Simulation summary

r2SCAN+rVV10 gives the (010) face of MgZn2Cl6 [I212121] a specific surface energy of 0.33 J m-2.

r²SCAN predicts that the (130) face of Os4ZnGa6Si [P2] (remark: may be polar) has a specific surface energy of 1.76 J m-2.

r2SCAN+rVV10 predicts that the (0001) face of KW7N12 [P-31m] has a specific surface energy of 0.50 J m-2.

r2SCAN+rVV10 gives the (110) face of sphalerite zinc telluride a specific surface energy of 0.44 J m-2. Experiment gives it a surface energy of 0.56 J/m² ((110) face, fracture energy, fracture experiments).

GGA-PBEsol gives the (02-27) face of KGe2(AsO4)3 [R-3] a specific surface energy of 0.65 J m-2.

r²SCAN gives the (410) face of Ba6ZrO8 [Fm-3m] a specific surface energy of 0.58 J m-2.

r²SCAN predicts that the (411) face of Bi4Si3Se12 [I-43d] has a specific surface energy of 0.12 J m-2.

r²SCAN predicts that the (40-1) face of Mg3Os2O8 [C2/m] has a specific surface energy of 1.14 J m-2.

r²SCAN predicts that the (311) face of YOsIr [Amm2] has a specific surface energy of 2.17 J m-2.

r²SCAN predicts that the (111) face of Sc7Ga(AsO4)8 [C2/m] has a specific surface energy of 0.71 J m-2.

r²SCAN predicts that the (20-23) face of anti-NiAs-type niobium nitride has a specific surface energy of 2.66 J m-2.

r²SCAN gives the (001) face of Cs6Pb5InBr18 [P-1] a specific surface energy of 0.15 J m-2.

r²SCAN predicts that the (2-1-11) face of Ta10Ge6Si [P-31m] has a specific surface energy of 1.98 J m-2.

r²SCAN predicts that the (105) surface of Ta4WGeB2 [I4/mcm] has a specific surface energy of 3.15 J m-2.

r²SCAN gives the (001) face of Ti18Al5Sb6N9 [Cm] a specific surface energy of 0.07 J m-2.

r2SCAN+rVV10 gives the (10-17) face of BaAlC [R-3m] a specific surface energy of 0.75 J m-2.

r²SCAN predicts that the (0001) face of Li15Hf8N16 [P3m1] has a specific surface energy of 0.52 J m-2.

r²SCAN predicts that the (110) surface of Rb2BeSiO4 [F-43m] (another cut) (remark: may be polar) has a specific surface energy of 2.00 J m-2.

r²SCAN gives the (001) surface of ScInAl2O6 [P21/m] a specific surface energy of 1.78 J m-2.

r²SCAN predicts that the (012) surface of Li14Zn12N13 [P1] has a specific surface energy of 1.18 J m-2.

r²SCAN predicts that the (101) face of ZrWMn [Imma] has a specific surface energy of 2.97 J m-2.

r2SCAN+rVV10 gives the (001) surface of CsIn3Br6 [Pnnm] (remark: perhaps lowered by a distortion) a specific surface energy of 0.16 J m-2.

r2SCAN+rVV10 gives the (120) face of CuZnBeGaS4 [P2221] a specific surface energy of 0.73 J m-2.

r²SCAN predicts that the (102) face of Be2Sn3Se3S3Br4 [P2/m] has a specific surface energy of 0.12 J m-2.

r²SCAN predicts that the (131) face of sodium cerate [C2/m] has a specific surface energy of 0.61 J m-2.

r²SCAN gives the (1-10) face of SrCeGd11Cu3O24 [P-1] a specific surface energy of 0.83 J m-2.

r²SCAN predicts that the (221) face of Pt2NiAl [P4/mmm] has a specific surface energy of 2.07 J m-2.

r²SCAN predicts that the (0001) face of LiTbSe2 [R-3m] has a specific surface energy of 0.31 J m-2.

r²SCAN predicts that the (11-20) face of KSrCaNF2 [P3m1] has a specific surface energy of 0.84 J m-2.

r²SCAN predicts that the (101) surface of Sc6Nb2C7 [C2] has a specific surface energy of 1.63 J m-2.

r²SCAN gives the (111) surface of Nb3Ni2Si [Fd-3m] (no spin) a specific surface energy of 2.64 J m-2.

r2SCAN+rVV10 gives the (111) face of Cs3GdF6 [Ia-3] a specific surface energy of 0.26 J m-2.